DFT results

1. H grain boundary diffusion along the Σ9 (221)[1-10] symmetric tilt boundary in fcc Ir: RPBE (remark: the same calculation in r2SCAN missed its lab check) Q = E_f + E_m along [1-10] (E_f = 0 if no defect must form) 0.17 eV, Q = E_f + E_m along [11-4] (E_f = 0 if no defect must form) 0.86 eV, minimum activation energy over directions, referenced to bulk diffusion -0.14 eV, Q_gb,min − Q_bulk + E_seg -0.92 eV
2. diffusion of Co along the fcc Cu Σ5 (210)[001] symmetric tilt GB: RPBE (remark: the same calculation in r2SCAN missed its lab check) Q = E_f + E_m along [001] (E_f = 0 if no defect must form) 0.78 eV, Q = E_f + E_m along [1-20] (E_f = 0 if no defect must form) 0.78 eV, minimum activation energy over directions, referenced to bulk diffusion -1.06 eV, Q_gb,min − Q_bulk + E_seg -1.06 eV
3. Mg diffusion along the Σ3 (111)[1-10] symmetric tilt grain boundary in bcc Mo: PBEsol (remark: the same calculation in r2SCAN missed its lab check) Q = E_f + E_m along [1-10] (E_f = 0 if no defect must form) 2.55 eV, Q = E_f + E_m along [11-2] (E_f = 0 if no defect must form) 2.55 eV, minimum activation energy over directions, referenced to bulk diffusion -1.60 eV, Q_gb,min − Q_bulk + E_seg -2.10 eV
4. H diffusion along the (21-31) twin boundary in hcp Ru: r2SCAN (remark: this method missed its lab check) Q = E_f + E_m along [-12-1-3] (E_f = 0 if no defect must form) 0.20 eV, activation energy including any defect formation (in the plane, perpendicular to [-12-1-3]) 0.69 eV, minimum activation energy over directions, referenced to bulk diffusion -0.32 eV, Q_gb,min − Q_bulk + E_seg -0.74 eV
5. diffusion of Ge along the fcc Rh Σ5 (210)[001] symmetric tilt GB: RPBE (remark: the same calculation in r2SCAN missed its lab check) Q = E_f + E_m along [001] (E_f = 0 if no defect must form) 1.55 eV